First-principles data

Calculations on the (110) surface of AuIn2 (Fm-3m) (9.2 Å film) with PET-OMAD-S (machine-learned potential) yield a surface energy γ of 0.69 J/m2.